| compound | space group | system | theory | remark | result |
|---|---|---|---|---|---|
| Ir$_{6}$Nb$_{7}$ | R$\bar{3}$m | - | PET-OMAD-S (machine-learned potential) | - | bulk modulus 246 GPa |
| Zn$_{2}$Hg$_{3}$SeTe$_{4}$(010) surface | Imm2 | slab thickness = 8.9 Å | HISS | - | ionization energy 5.6 eV |
| TiNb4WC4 | P-1 | neutral Nb vacancy (site 1 of 2), 30-atom cell, from the pure elements | hybrid DFT (HSE06) | doubtful: it includes the strain energy of another functional's geometry | formation energy 4.8 eV |
| Ga$_{5}$N$_{3}$Se$_{2}$S | Pmm2 | - | hybrid DFT (HSE06) | doubtful: it includes the strain energy of another functional's geometry | formation energy -0.4 eV/atom |
| AuCoRh$_{2}$La$_{6}$ | R3 | Pd$_{Rh}$ defect (next to 1 Au and 6 La), 1 of 8 replaced | vdW-DF-C09 | doubtful: it includes the strain energy of another functional's geometry | substitution energy 0.1 eV |
| Au$_{6}$PdMg | I4/mmm | - | EAM (force field) | - | elastic constant C44 45.21 GPa; Poisson's ratio (Hill average) 0.409; longitudinal speed of sound in a polycrystal 3.382 km/s; transverse speed of sound in a polycrystal 1.326 km/s; elastic Debye temperature 173.9 K |
| TaYGe(100) surface | P4/nmm | slab thickness = 6.0 Å | hybrid DFT (HSE06) | doubtful: it includes the strain energy of another functional's geometry | surface energy 2.0 J/m2 |
| AlGa$_{3}$In$_{2}$N$_{6}$ | R3 | C$_{N}$ defect (site 4 of 4), 1 of 12 replaced | DFT (r2SCAN) | - | calculated widest gap near the Fermi level 0.777 eV; calculated gap between filled and empty levels 0.109 eV |
| Si2GeSn | P3m1 | - | DFT (r2SCAN) | - | lattice constant a 4.089 Å; lattice constant c 20.07 Å |
| B20 FeSi | - | Zn$_{Fe}$ defect, 1 of 16 replaced | BLYP | doubtful: it includes the strain energy of another functional's geometry | substitution energy 1.4 eV |
| hexagonal CoMnGe | - | Ga$_{Ge}$ defect, 1 of 12 replaced | r²SCAN+rVV10 | - | density of states within about 0.4 eV of the Fermi level 0.479 states/eV per atom; spin polarisation near the Fermi level -6.78 %; net spin moment of the cell 51.6 μB; largest spin moment on one atom 3.643 μB |
| Nb$_{3}$Ta$_{2}$Zr | P4/mmm | neutral Vac$_{Zr}$ defect, 24-atom cell, μ$_{i}$ = μ$_{i}$(pure element) | DFT-PBEsol | - | formation energy 3.1 eV |
| Ni$_{2}$Pt$_{2}$Co(11$\bar{2}$0) surface | R3m | slab thickness = 9.2 Å | BEEF-vdW | - | work function 5.0 eV |
| SnNa$_{4}$Se$_{4}$(101) surface | P$\bar{4}$2$_{1}$c | slab thickness = 10.8 Å | hybrid DFT (HSE06) | - | electron affinity 2.6 eV |
| Ga$_{3}$AlIn$_{6}$P$_{10}$ | C2 | - | hybrid DFT (HSE06) | - | mean distance from Ga to its 4 nearest neighbours 2.404 Å; mean distance from Al to its 4 nearest neighbours 2.399 Å |
| BiAuPd$_{14}$ | P4/mmm | neutral Bi$_{Pd}$ defect (site 5 of 5), 32-atom cell, μ$_{i}$ = μ$_{i}$(pure element) | PET-OMat-S (machine-learned potential) | - | formation energy -0.7 eV |
| Mo$_{2}$TiZrC$_{4}$ | C2/m | - | DFT (LDA) | - | density of states within about 0.2 eV of the Fermi level 0.334 states/eV per atom |
| GaNbO4 | C2/m | Zn substituting for Ga, 16.7% Zn | DFT (r2SCAN) | - | net spin moment of the cell 1 μB; largest spin moment on one atom 0.248 μB |
| ZnIrY(100) surface | Cmcm | slab thickness = 4.1 Å | DFT (LDA) | doubtful: it includes the strain energy of another functional's geometry | surface energy 1.9 J/m2 |
| AlCrZrC(11$\bar{2}$0) surface | P$\bar{6}$m2 | slab thickness = 6.1 Å | DFT (r2SCAN) | doubtful: it includes the strain energy of another functional's geometry | surface energy 2.0 J/m2 |
| M-type LuTaO4 | C2/c | Pd substituting for Lu, 1 in 4 | hybrid DFT (HSE06) | - | substitution energy 10.6 eV |
| AuPtCa$_{4}$ | - | (101)-oriented slab, t$_{film}$ ≈ 12 Å, surface ∥ parent {111}_cubic, outermost Ca → Sr | DFT (r2SCAN) | - | density of states within about 0.2 eV of the Fermi level 0.310 states/eV per atom |
| Mo$_{3}$TaSe$_{7}$Te | P3m1 | neutral Vac$_{Mo}$ defect (site 3 of 3), 36-atom simulation cell | DFT (LDA) | - | density of states within about 0.4 eV of the Fermi level 0.460 states/eV per atom |
| BiCuCa | Pnma | - | DFT-PBEsol | - | volume 23 Å³/atom |
| Mn2Ta2O7 | C2/m | V substituting for Ta, 1 in 6 | PBEsol+DMFT | not the ground state | largest lasting moment of a d shell in the paramagnet 4.838 μB; largest instantaneous moment of a d shell 4.854 μB |
| CoWTi$_{2}$ | P4/mmm | - | r²SCAN+rVV10 | - | density of states within about 0.4 eV of the Fermi level 0.786 states/eV per atom; spin polarisation near the Fermi level 10.57 %; largest spin moment on one atom 1.201 μB |
| Li$_{2}$KRbSe$_{2}$ | P4mm | As$_{Se}$ defect (site 2 of 2), 1 of 8 replaced | DFT-PBEsol | - | net spin moment of the cell 1 μB; largest spin moment on one atom 0.422 μB |
| Sn$_{7}$MgO$_{8}$ | Amm2 | - | DFT (LDA) | - | mean electron effective mass 0.47 m_e |
| BaMnF4 | Cmc21 | (010) surface, 15.1 Å film | DFT-PBEsol | not the ground state | calculated band gap 1.8 eV |
| Rh$_{2}$CsAs$_{2}$(100) surface | I4/mmm | slab thickness = 8.0 Å | DFT-PBEsol | - | density of states within about 0.2 eV of the Fermi level 0.759 states/eV per atom |
| MoW$_{3}$S$_{5}$Te$_{3}$ | Pm | neutral Vac$_{S}$ defect (site 5 of 5), 24-atom cell, μ$_{i}$ = μ$_{i}$(pure element) | r²SCAN+rVV10 | - | formation energy 4.0 eV |
| Y$_{5}$CS$_{5}$ | P$\bar{1}$ | neutral C$_{i}$ defect, 33-atom simulation cell | DFT (r2SCAN) | - | density of states within about 0.4 eV of the Fermi level 0.137 states/eV per atom |